Simulation summary

With vdW-DF3-opt2, we obtain for a neutral Nb vacancy (VNb) (site 3 of 3) in Nb<sub>5</sub>Ru (space group P4/mmm) (24-site supercell) an electronic DOS in a window of about ±0.4 eV centered on the Fermi energy of 0.912 states/eV per atom.
Calculations on a neutral O interstitial (O<sub>i</sub>) in Pt<sub>9</sub>CuSn<sub>2</sub> (space group P4/mmm) (24-site supercell) with HISS yield an electronic DOS in a window of about ±0.4 eV centered on the Fermi energy of 0.435 states/eV per atom.
Calculations on TiNi2Al5 (space group P2/m) with r²SCAN+rVV10 yield an electronic DOS in a window of about ±0.4 eV centered on the Fermi energy of 0.547 states/eV per atom.
With r2SCAN, we obtain for a Sn substitutional on In (SnIn) in D022 Pd<sub>3</sub>In (1 of 8 replaced) (remark: doubtful: the average over energy may be far from the value at the Fermi level itself, and can even change the other way) an electronic DOS in a window of about ±0.4 eV centered on the Fermi energy of 0.446 states/eV per atom.
Calculations on VRh<sub>6</sub>Ga (space group P4/mmm) with r²SCAN+rVV10 yield an electronic DOS in a window of about ±0.4 eV centered on the Fermi energy of 0.817 states/eV per atom.
Calculations on a C substitutional on N (CN) (site 3 of 3) in Nb<sub>2</sub>Mo<sub>3</sub>N<sub>5</sub> (space group P-6m2) (1 of 20 replaced) with r²SCAN+SOC yield an electronic DOS in a window of about ±0.4 eV centered on the Fermi energy of 0.418 states/eV per atom.
With SG4, we obtain for Li<sub>2</sub>CaY<sub>3</sub>S<sub>6</sub> (space group C2/m) an electronic DOS in a window of about ±0.4 eV centered on the Fermi energy of 0.212 states/eV per atom and a mixing enthalpy with respect to R-3m CaYS<sub>2</sub> and R-3m LiYS<sub>2</sub> of -3.318 meV/atom.
With LDA, we obtain for a Li substitutional on Cu (LiCu) (next to 2 Ag and 10 Cu) in NiAg<sub>2</sub>Cu<sub>5</sub> (space group Pmmm) (1 of 20 replaced) an electronic DOS in a window of about ±0.4 eV centered on the Fermi energy of 0.454 states/eV per atom.
Calculations on a neutral Ca vacancy (VCa) in Ca<sub>2</sub>RhAl<sub>3</sub> (space group P6<sub>3</sub>/mmc) (36-site supercell) with PBEsol yield an electronic DOS in a window of about ±0.4 eV centered on the Fermi energy of 0.525 states/eV per atom.
With AM05, we obtain for a Fe substitutional on Rh (FeRh) in Hf<sub>3</sub>Rh<sub>2</sub>In<sub>3</sub> (space group P-62m) (1 of 6 replaced) an electronic DOS in a window of about ±0.4 eV centered on the Fermi energy of 0.495 states/eV per atom.
With PBEsol+SOC, we obtain for Nb<sub>4</sub>C<sub>5</sub> (space group I4/m) an electronic DOS in a window of about ±0.4 eV centered on the Fermi energy of 0.408 states/eV per atom.
Calculations on a Cd substitutional on In (CdIn) (12-fold site) in HfCoIn<sub>5</sub> (space group P4/mmm) (1 of 20 replaced) with rev-vdW-DF2 yield an electronic DOS in a window of about ±0.4 eV centered on the Fermi energy of 0.462 states/eV per atom.
Calculations on a Zn substitutional on Al (ZnAl) in HfRuCoAl (space group F-43m) (1 of 8 replaced) with r²SCAN+SOC yield an electronic DOS in a window of about ±0.4 eV centered on the Fermi energy of 0.326 states/eV per atom.
With r2SCAN, we obtain for Nb<sub>2</sub>CoNi<sub>3</sub> (space group P6<sub>3</sub>/mmc) an electronic DOS in a window of about ±0.4 eV centered on the Fermi energy of 1.226 states/eV per atom, a spin polarization ratio near the Fermi energy of -0.45 % and a maximum local spin moment of 1.581 μB.
With r2SCAN, we obtain for Ge substituting for Fe in FeCo2Ga (space group Fm-3m) (1 in 8) an electronic DOS in a window of about ±0.4 eV centered on the Fermi energy of 0.467 states/eV per atom, a spin polarization ratio near the Fermi energy of -16.11 %, a total magnetization of the cell of 37.35 μB and a maximum local spin moment of 2.981 μB.
With LDA, we obtain for a La substitutional on Y (LaY) in YGa<sub>3</sub> (space group Pm-3m) (1 of 8 replaced) (remark: doubtful) an electronic DOS in a window of about ±0.4 eV centered on the Fermi energy of 0.367 states/eV per atom.
With HSE06, we obtain for a neutral Zr vacancy (VZr) (site 2 of 2) in Zr<sub>4</sub>C<sub>2</sub>SbS (space group P-6m2) (32-site supercell) an electronic DOS in a window of about ±0.4 eV centered on the Fermi energy of 0.313 states/eV per atom.
With r2SCAN, we obtain for Ta<sub>2</sub>NbRu<sub>3</sub> (space group P4/mmm) an electronic DOS in a window of about ±0.4 eV centered on the Fermi energy of 0.722 states/eV per atom.
With WC, we obtain for a Cu substitutional on Si (CuSi) in Ti<sub>5</sub>Si<sub>3</sub> (pentatitanium trisilicide) (space group P6<sub>3</sub>/mcm) (Cu doping level: 16.7%) an electronic DOS in a window of about ±0.4 eV centered on the Fermi energy of 0.850 states/eV per atom.
With WC, we obtain for Ti3Sn (space group Pm-3m) an electronic DOS in a window of about ±0.4 eV centered on the Fermi energy of 1.514 states/eV per atom.
Calculations on an O substitutional on S (OS) in CoAsS (cobalt sulfarsenide) (space group Pmn2<sub>1</sub>) (1 of 8 replaced) with HISS yield an electronic DOS in a window of about ±0.4 eV centered on the Fermi energy of 0.001 states/eV per atom.
Calculations on a Li substitutional on Mg (LiMg) in MgLaPd<sub>4</sub>In<sub>2</sub> (space group R-3m) (1 of 4 replaced) with PBEsol yield an electronic DOS in a window of about ±0.4 eV centered on the Fermi energy of 0.497 states/eV per atom.
Calculations on a neutral Ta vacancy in Hf3TaRu2 (space group P4/mmm) (24-atom cell) with PBEsol yield an electronic DOS in a window of about ±0.4 eV centered on the Fermi energy of 0.643 states/eV per atom.
Calculations on a Cu substitutional on Al (Cu<sub>Al</sub>) in vanadium aluminum carbide MAX phase (Cu doping level: 12.5%) with PBEsol yield an electronic DOS in a window of about ±0.4 eV centered on the Fermi energy of 0.560 states/eV per atom.